Computed values

ωB97M-V/SMD//B3LYP-D4 predicts that Si-N bond breaking by acid hydrolysis (H3O⁺ in water, Si3N4 cluster model SiF3-N(SiH3)2) (with 3 extra explicit water molecules and 1 M etchant, via an associative route) (remark: this method missed its lab check; in ωB97M-V/SMD it lies below a neighboring minimum, so is no barrier from that side) has a ΔG(separated reactants → TS2) at 25 °C with 2 H transfers in TS2 of 57.9 kJ mol⁻¹.

DD-PBE0 gives oxygen vacancy in amorphous indium–gallium–zinc oxide (In:Ga:Zn atomic ratio 3:1:2) (average over samples) (remark: a learned potential made the glass; not checked against measurements) an activation energy for long-range migration out of the deepest trap site, charge +2 of 1.47 eV.

HSE06 predicts that N incorporated on the O sublattice (NO) in monoclinic hafnium dioxide (P2_1/c) (O sublattice position coordinated by 3 Hf atoms, mean separation 2.08 Å, total spin magnetization 1 μB (charge state 0), 0 μB (charge state -1), metastable state of the -1 defect) (remark: one charge is never the lowest (negative U)) has a trap level Et − Ev (0/−1) of 2.16 eV and a trap depth Ec − Et (0/−1) of 3.56 eV.

harmonic transition-state theory on rev-vdW-DF2 gives the reaction Cu(CH3C(O)CHC(CH2)O)* → Cu* + CH3C(O)CHC(CH2)O* on Al-terminated θ-CuAl2(001) (remark: this method missed its lab check on barriers) a log10 of the rate constant of the forward reaction in s⁻¹ at 200 °C of 10.0, a log10 of the rate constant of the forward reaction in s⁻¹ at 300 °C of 10.5 and a log10 of the rate constant of the forward reaction in s⁻¹ at 400 °C of 10.8.

HSE06-D3(BJ)//r2SCAN+rVV10 predicts that the etch step (*NH)2(*O)Si(OH) + HCl(g) → (*NH)2(*O)SiCl + H2O(g) (HCl replacing OH) on non-crystalline Si2N2O with functional groups at areal densities of 1.7 nm⁻² (NH2), 3.4 nm⁻² (OH) and 3.4 nm⁻² (NH) (central Si with r(Si–O) = 1.62, 1.66 Å and r(Si–N) = 1.70, 1.73 Å before reaction, scissile bond 1.62 Å, A_cell = 1.18 nm²) (remark: its edge-sharing tetrahedra may be unusually reactive; one patch of a glass that a learned potential made; one site of one small amorphous model; the surface is metastable, as it has a lower form) has a calculated electronic band gap of the thin slab model at the end of the step, including surface states, with any evolved gas removed of 5.20 eV, a highest occupied energy level of the slab relative to vacuum after the reaction step and removal of any gaseous product of -6.23 eV and a lowest unoccupied energy level of the slab relative to vacuum after the reaction step and removal of any gaseous product of -1.03 eV.

LDA predicts that vacancy-compensated layered hexagonal GaN (buckling fixed at zero, 12.5 cation% Be, 4.17% of N sites vacant) (relaxed lattice parameters and positions (zero stress), one Ga42Be6N46 SQS, no configurational averaging) (remark: not checked against measurements) has a unit-cell edge length a of 3.255 Å and a c-axis length of 4.626 Å.

transition-state theory on r2SCAN+rVV10 predicts that the reaction [C2H5O]* + Ru(EtCp)2 → EtCp* + [C2H5O]Ru(EtCp) (Ru(EtCp)2 = bis(ethylcyclopentadienyl)ruthenium) at a full inhibitor layer of ethanol (bound by EtOH → C2H5O* + ½ H2; 5.4 per nm²), less one molecule per cell, on bare Co(0001) (1.47 nm² cell, gas at 10 Pa) (remark: not checked against measurements; a lower path may exist; from a constrained structure, not a true saddle; the reference layer relaxed to a lower form; with estimated vibrations) has a log10(A / s⁻¹) for the reaction from the adsorbed state at 250 °C of 13.1 and a log10 of the forward rate constant from the adsorbed state (s⁻¹) at 250 °C of -23.6.

a collision-limit estimate on ωB97M(2)//PBE0-D3(BJ) gives the gas-phase reaction Si(NMe2)3(NSi2H6) → Si(NMe2)3 + NSi2H6 (NSi2H6: disilylamido) (remark: not checked against measurements) a log10 of an upper bound on the high-pressure rate constant in s⁻¹ at 200 °C of -34.7, a log10 of an upper bound on the high-pressure rate constant in s⁻¹ at 300 °C of -25.0 and a log10 of an upper bound on the high-pressure rate constant in s⁻¹ at 400 °C of -18.2.

r2SCAN-D4//ωB97X-D3(BJ) predicts that gaseous CuF(OH) (name: fluoro(hydroxo)copper) (remark: not checked against measurements; the double hybrid and the other functionals disagree) has a vertical EA of 2.59 eV, an adiabatic EA of 2.66 eV and a vertical photodetachment energy of the anion of 2.91 eV.

ωB97M-V/SMD//B3LYP-D4 with no outer waters gives [Sb(C2H6O7P2)(OH)(H2O)](aq) (seesaw, singlet, ligand bound by 2 phosphoryl O, protonated at alcohol O and phosphoryl O ×2; ligand, in any protonation state: 1-hydroxyethane-1,1-diphosphonate) a lowest Wiberg bond order from Sb to the ligand's phosphoryl O of 0.48, a highest Wiberg bond order from Sb to the ligand's phosphoryl O of 0.56, a WBI of the Sb–O(hydroxide) bond of 0.69 and a Wiberg bond index (WBI) of the Sb–water bond of 0.24.

LAK on r2SCAN geometries predicts that a Ga atom (bonded to 4 O; 3.76 Å from the defect) at an O vacancy (charge 0; the missing O was bonded to 1 Ga and 2 Zn; nearest metals Ga at 1.4 Å, Zn at 1.8 Å, Ga at 2.9 Å, Zn at 3.1 Å and Ga at 3.8 Å) in low-density non-crystalline InGaZnO4 (mass density 5.53 g/cm³) (remark: such values missed their lab check; a learned potential made the glass) has a nuclear quadrupole coupling constant C_Q of ⁷¹Ga of -14.0 MHz.

harmonic transition-state theory on RPBE//rev-vdW-DF2 gives the reaction Ta(NH2)(Cp)* → Ta(Cp)* + NH2* on N-terminated ε-TaN(10-11) a log10 of the rate constant of the forward reaction in s⁻¹ at 200 °C of 9.8, a log10 of the rate constant of the forward reaction in s⁻¹ at 300 °C of 10.4, a log10 of the rate constant of the forward reaction in s⁻¹ at 400 °C of 10.9 and a common logarithm of the rate constant of the back reaction in s⁻¹ per site, at 300 °C and unit coverages of 5.5.

r2SCAN gives a Zn atom (bonded to 5 O; 3.18 Å from the defect) at interstitial H (charge -1; as H on metal; nearest metals In at 1.8 Å, Zn at 2.0 Å, In at 2.8 Å, Ga at 2.9 Å and Zn at 3.2 Å) in amorphous In-Ga-Zn oxide (In:Ga:Zn = 1:3:2) (remark: not checked against measurements; a learned potential made the glass; usually not the lowest form at this charge; without the cell's charged background, about 0.2 eV higher per unit of positive charge; with the core hole its sign may differ) a ΔEB(Zn 1s, initial state) with respect to the pristine-film Zn average of -0.51 eV and a defect-induced initial-state shift in the Zn 1s binding energy of the same atom of 0.13 eV.

HSE06 gives an N vacancy in a stack of monoclinic HfO2(001) sandwiched between TiN(111) electrodes (6-fold Ti-coordinated site in the electrode, 3.5 Å from interface 1, 6.3×10¹³ cm⁻²) (remark: one site in one model; far spins add noise; not checked against measurements) an E^f at EF of the metal electrode, vs. N2 molecules of 2.78 eV.

r2SCAN+rVV10 predicts that the removal of one surface atom as PtCl3(g) on initially bare Pt(110), after adsorbing 13.8 Cl per nm² (0.87 nm² cell) (remark: not checked against measurements; a rebuilt layer, which a real surface needn't reach; an upper bound; its electronic state is in doubt) has an energy cost of removal at the easiest site found, with any ligands abstracted from the surface of 2.92 eV.

r2SCAN + T-matrix and Boltzmann transport gives Cu incorporated on the Ga sublattice (CuGa) in monoclinic gallia (defect density 1e20 cm⁻³, oct. Ga site, charge state 0, 2S = 2) (remark: this method missed its lab check; leaves out scattering by the defect's spin or reorientation; the longest shear waves are probably too slow) a mode-averaged phonon scattering rate at 1 THz due solely to defect-induced mass disorder of 0.00063 ns⁻¹.

r2SCAN+rVV10 predicts that P21/c ZrO2 with 6.25% of the cations replaced by Ge (in-plane lattice fixed to the polar phase's (111) plane at 0% biaxial strain, most stable orientation of this phase, one Zr30Ge2O64 special quasirandom structure) (remark: the monoclinic phase is strongly distorted) has an average transverse effective charge Z*T of Ge of 4.42 e, an average transverse effective charge Z*T of Zr of 5.34 e and an average transverse effective charge Z*T of O of -2.64 e.

a mean-field microkinetic model on optB88-vdW//rev-vdW-DF2 (worse than guessing on published processes) predicts that thermal ALD of Ni2Si on Ni-terminated δ-Ni2Si(100) (axes b < a < c) from Ni(EtCp)2, then SiHCl3, then H2 (doses: 10 Pa for 2 s then 100 Pa for 10 s then 100 Pa for 10 s, with 5 s purges) (remark: this model missed its lab check; growth from the precursor alone may be false; the model has no sink for the precursor's carbon, so any that stays limits growth; no sign that the precursor is stable) has an upper edge of the ALD window within the scanned range of 50 to 400 °C of 75 °C.

scalar-relativistic r2SCAN predicts that a neutral Cr atom interacting with a neutral Mo atom in vacuum (lowest-energy electronic solution found, vs. two non-interacting atoms) (remark: not checked against measurements) has an energy relative to the separated atoms at R = 0.6 Å of 940.2 eV, an energy relative to the separated atoms at R = 0.7 Å of 525.7 eV, an energy relative to the separated atoms at R = 0.8 Å of 290.6 eV, an energy relative to the separated atoms at R = 0.9 Å of 164.4 eV, an energy relative to the separated atoms at R = 1 Å of 94.46 eV and an energy relative to the separated atoms at R = 1.1 Å of 54.03 eV.

PBEsol (partly with r2SCAN force constants) + T-matrix and Boltzmann transport predicts that interstitial As in α-Al2O3 (R-3c) (charge +3, no free-carrier scattering, 1e20 defects/cm³, averaged over directions) (remark: the same calculation in r2SCAN missed its lab check on dopants that give free carriers; the defect's scattering is probably a little low) has a phonon thermal conductivity at room temperature including only the defect's force-constant perturbation and not its mass of 26.4 W/(m K).

HSE06 gives wz-GaN:Li,Zr with 12.5% Li and 25% Zr as percentages of all cation sites (relaxed lattice parameters and positions (zero stress), one Ga30Zr12Li6N48 SQS, no configurational averaging) (remark: not checked against measurements) a longitudinal sound velocity v33^D of 6.19 km s⁻¹.

PBE0-D3(BJ) predicts that the gas-phase reaction Mo(CH2CHCHCH2)3 → Mo(CH2CHCHCH2)2 + CH2CHCHCH2 (remark: not checked against measurements; a ground state's spin is unsure) has a ΔH_rxn at 298 K of 157.4 kJ mol⁻¹ and a reaction entropy change, ΔSr, at 298 K and 1 bar of 226 J/(mol K).

PBE0-D3(BJ) predicts that the gas-phase reaction MoOCl4 + HF → MoOFCl3 + HCl has a transition-state imaginary wavenumber (magnitude) of 514 cm-1, a RTS(F-H) for bond breaking of 1.158 Å, a RTS(Mo-Cl) for bond breaking of 2.721 Å, a transition-state Cl-H bond length (bond being formed) of 1.542 Å and a transition-state Mo-F bond length (bond being formed) of 2.110 Å.

r2SCAN gives an O atom (bonded to 1 In and 2 Ga at 1.81 to 2.18 Å) in amorphous In-Ga oxide (In:Ga = 1:2) (defect-free, quenched sample 2) (remark: such values missed their lab check; a learned potential made the glass) a ¹⁷O quadrupole coupling constant (C_Q) of 5.87 MHz and a quadrupole asymmetry parameter η of 0.42.